Compound, Symmetry, System, Functional, Remark, Surface formation energy [J/m²]
ThGe, "P63/mmc, #194", (10-12) slab, r²SCAN, perhaps lowered by a distortion, 1.59
CsBiO2, R-3, (01-12) surface, r2SCAN+rVV10, perhaps lowered by a distortion, 0.27
CuGa2PN4, "Pmn21, #31", (010) slab, r²SCAN, -, 1.62
Ca3Pt2, P4/mbm, (301) surface, r²SCAN, -, 0.86
LuY4Co4Al3, Pm, (10-1) surface, r²SCAN, -, 1.20
BaMgNi3O8, R-3m, "(01-15) surface, no spin", r2SCAN+U, may be polar, 1.23
KAlSb4, Pnma, (101) surface, r²SCAN, perhaps lowered by a distortion, 0.45
Y3FeO6, "Cmc21, #36", (221) slab, r²SCAN, may be polar, 1.17
CuGa15As15I, "Cm, #8", (310) slab, r²SCAN, -, 0.60
CaMgZnP2, "P2/m, #10", (11-1) slab, r²SCAN, -, 0.60
half-Heusler TiIrAs, F-43m, (100) surface, r²SCAN, -, 2.16
HfZr2O6, "Pca21, #29", (110) slab, r²SCAN, -, 1.53
Sr8Sn7AsO24, "P1, #1", (201) slab, r²SCAN, -, 1.30
NaPaPd6, "P4/mmm, #123", (100) slab, r²SCAN, -, 1.23
LaNb4S8, "P63/mmc, #194", (0001) slab, r²SCAN, -, 0.72
SiTe2, "P-3m1, #164", (01-13) slab, vdW-DF-cx, -, 0.29
Ba2Sb2O7, "Imma, #74", (211) slab, r²SCAN, -, 1.12
Cu6CdAl8ThO24, "Pm-3, #200", (211) slab, r²SCAN, may be polar, 1.85
Nb6CoGa3, Amm2, (001) surface, r²SCAN, -, 2.39
BaIr2B2, I4/mmm, "(001) surface, another cut", r2SCAN+rVV10, -, 1.32
InPa3O8, R-3m, (0001) surface, r2SCAN+rVV10, -, 0.18
YZr3N4, "P63/mmc, #194", (10-12) slab, r²SCAN, -, 1.99
AlTaO4, C2/m, (010) surface, r²SCAN, -, 1.14
Mg2In12Sn10PTe23, "Imm2, #44", (011) slab, r²SCAN, -, 0.23